Simulation summary

Ti$_{5}$Si$_{3}$C in P6$_{3}$/mcm, No. 193 was studied in PBEsol+DMFT at 600 K with a fixed double counting, paramagnetic, where its gap in the paramagnetic DMFT spectral function equals 0.0 eV, its effective mass enhancement from dynamical mean-field theory equals 1.20, its electronic specific heat coefficient γ per formula unit from dynamical mean-field theory equals 14.6 mJ/(mol K²), its largest equal-time local moment ⟨m_z²⟩^(1/2) from dynamical mean-field theory (DMFT) equals 1.64 Bohr magnetons and its max. long-lived local moment m$_{z}$ (DMFT, PM phase) equals 0.20 Bohr magnetons.
RbV$_{5}$Se$_{8}$ in C2/m, No. 12 (u: 3.9, j: 0.45, double counting: fixed, bands: pbesol, kelvin: 600) was studied in PBEsol+DMFT at 600 K with U = 3.9 eV, J = 0.45 eV and a fixed double counting, paramagnetic, where its gap in the paramagnetic DMFT spectral function equals 0.0 eV, its effective mass enhancement from dynamical mean-field theory equals 2.56, its electronic specific heat coefficient γ per formula unit from dynamical mean-field theory equals 120.1 mJ/(mol K²), its max. long-lived local moment m$_{z}$ (DMFT, PM phase) equals 1.29 Bohr magnetons and its largest equal-time local moment ⟨m_z²⟩^(1/2) from dynamical mean-field theory (DMFT) equals 2.093 Bohr magnetons.